First-principles data

CoPtRh3 [Cmcm] | r²SCAN + SOC | orbital moments (spins along b, Pt) 0.025 μB | orbital moments (spins along c, Pt) 0.018 μB
InMnS3Sc [Cmcm] | r²SCAN + SOC | orbital moments (spins along [0.10 1 0], Mn) 0.008 μB | orbital moments (spins along [1 −0.01 0], Mn) 0.007 μB
FeNi3 [C2/m] | r²SCAN + SOC | orbital moments (spins along [−0.91 0 1], Fe) 0.055 μB | orbital moments (spins along b, Fe) 0.051 μB
CrCuNi4 [P4/mmm] | r²SCAN + SOC | orbital moments (spins along c, Cr) -0.006 μB | orbital moments (spins along a, Cr) 0.002 μB